{"formula": "AgAuS", "sg": "P21/m", "xc": "r2SCAN+rVV10", "volume [Å³/atom]": 22}
{"formula": "VTiN₂", "sg": "I4₁/amd", "xc": "r2SCAN", "volume [Å³/atom]": 9}
{"formula": "RuMn₃TiP₄", "sg": "Cmcm", "xc": "r2SCAN+rVV10", "remark": "the magnetic order is undecided", "net magnetic moment [μB/atom]": 0.0}
{"formula": "Mg2VSe4F", "sg": "C2/m", "xc": "r2SCAN+rVV10", "volume [Å³/atom]": 19}